Calculated properties

Compound, Symmetry, Case, Method, Remark, Result
amorphous In-Ga-O with In:Ga = 1:2, -, "O atom (bonded to 3 In and 1 Ga; 3.81 Å from the defect) at interstitial H (charge +1; as a hydroxyl; nearest metals Ga at 2.3 Å, In at 2.4 Å, In at 2.6 Å, Ga at 2.7 Å and In at 2.9 Å)", LAK on r2SCAN geometries, such values missed their lab check; a learned potential made the glass, ¹⁷O quadrupole coupling constant (C_Q) 1.30 MHz
1L WSe2 covered by amorphous HfO2, -, O atom (bonded to 3 Hf at 1.99 to 2.17 Å; 0.2 Å from the defect's centre; 6.2 Å into the amorphous HfO2 from the interface) at an O vacancy (charge +2; 6.4 Å into the amorphous HfO2 from the interface) in a stack, HSE06 ΔSCF on HSE06+D3(BJ) geometries, atoms' shifts narrowly missed their lab check; one small model of the interface; includes a wider rearrangement of the stack; an unsure alignment; atoms move off their sites; the defect has rebonded away from its first site, O 1s core-level shift with respect to the mean binding energy in the interior of a-HfO2 without the defect 0.71 eV
"In-Ga-Zn oxide (amorphous, 2:1:3 metal atomic ratio)", -, "O atom (bonded to 3 In and 1 Ga; 3.24 Å from the defect) at interstitial H (charge +1; as a hydroxyl; nearest metals Zn at 2.6 Å, Ga at 2.8 Å, In at 2.8 Å, In at 2.8 Å and Ga at 2.9 Å)", DFT-r2SCAN, such values missed their lab check; a learned potential made the glass; includes a lasting rearrangement of the glass, ¹⁷O quadrupole coupling constant (C_Q) 3.17 MHz; η (EFG) 0.38
"In-Ga-Zn oxide (amorphous, 3:2:1 metal atomic ratio)", -, "Zn atom (bonded to 4 O; 2.96 Å from the defect) at interstitial H (charge -1; as H on metal; nearest metals In at 1.8 Å, Ga at 2.4 Å, Ga at 2.9 Å, In at 2.9 Å and Zn at 3.0 Å)", DFT-r2SCAN, "not checked against measurements; a learned potential made the glass; usually not the lowest form at this charge; without the cell's charged background, about 0.2 eV higher per unit of positive charge; with the core hole its sign may differ", initial-state Zn 1s core-level shift (CLS) from the mean Zn binding energy in the defect-free film 0.19 eV; defect-induced initial-state shift in the Zn 1s binding energy of the same atom 0.07 eV
lattice diffusion of Hf in Cu, -, -, DFT-r2SCAN, this method missed its lab check, migration energy of the substitutional hafnium–copper vacancy complex 0.69 eV
(10-10) surface of GaN with one NH2 group bonded to each outermost gallium and one hydrogen atom to each outermost nitrogen, -, "band of the antisymmetric N-H stretch of hydrogen-bonded NH2 bonded to Ga (one mode per cell) at the reacting site after the step N-H* + SiMe3(NMe2) → N-SiMe3* + HNMe2, A_cell = 1.0 nm²", DFT-PBEsol, not checked against measurements; another conformer than in r2SCAN+rVV10; the product may have lower forms, "integrated IR absorption intensity per cell, polarised along the surface normal 10 km/mol"
cubic diamond (C), -, "defect pair of H at an interstitial site and Mg at a substitutional site, charge 0, spin 1/2, about Cs symmetry, nucleus: C with 4 C at 1.50 to 1.60 Å and 1 Mg at 2.01 Å, 1.53 Å from the atom with the most spin, mean of 2 alike", r2SCAN on HSE06 geometries, -, atomic spin population (Voronoi partitioning) 0.001 electrons
zinc blende SiC, -, "Pt atom occupying a Si lattice site, spin-polarized, total moment 2 μB at charge state 0 and 3 μB at charge state -1", HISS, "the spin is unsure; the carrier changes its orbital on the way; such barriers missed their lab check, and real ones can be far lower", "classical thermal barrier for electron capture from the 1D configuration-coordinate model, starting charge state 0 0.14 eV; Marcus activation energy for electron capture by the defect in charge state 0 0.17 eV; Marcus barrier for hole capture in charge state -1 2.09 eV"
Ni, Fm-3m, "A step (close-packed, with a square microfacet) on the (111) surface, unreconstructed, one layer high, from the vicinal (223) surface with terraces 9.9 Å wide", RPBE on rescaled PBEsol geometries, such dipoles came out smaller than the few measured ones, step dipole per period along the edge (positive values lower the work function) 0.120 D
"O-terminated TiN(111) (1 ML of O on the sites of the next N layer, with H on one third of the O atoms)", -, "surface O atom (bonded to 3 Ti, and to C of the adsorbate; 0.1 Å above the adsorbate-free surface's top heavy atom) beside reacted CF2 (turned into CHF2 (with H from the slab, on O)), surface coverage 1.08 nm⁻²", r2SCAN on r2SCAN+rVV10 geometries, an idealized termination; other products may be lower, "atoms-in-molecules (AIM) charge on O in the ground state -1.32 e; QTAIM charge of O in the presence of the core hole, including the hole's charge -0.78 e"
aqueous half-reaction [Ce(C2O4)(H2O)6]²⁺ + H2O + e⁻ ⇌ [Ce(C2O4)(H2O)7]⁺, -, "ligand, in any protonation state: oxalate", r2SCAN-D4/SMD//B3LYP-D4 with 12 explicit outer waters, "the method's mean absolute error on like measurements is 0.30 V; Ce's f orbital was held fixed, which can move it by several kJ/mol", standard reduction potential vs. SHE 0.73 V
wurtzite ZnS with Cd on 33.3% of the cation sites, -, "stress-free, one quasi-random Zn32Cd16S48 cell, single domain", DFT-HSE06, not checked against measurements, "stress-form piezoelectric constant (e33) 0.25 C/m2; stress-form piezoelectric constant (e31) -0.16 C/m2; stress-form piezoelectric constant (e15) -0.12 C/m2; effective thin-film piezoelectric coefficient e31,f -0.25 C/m2"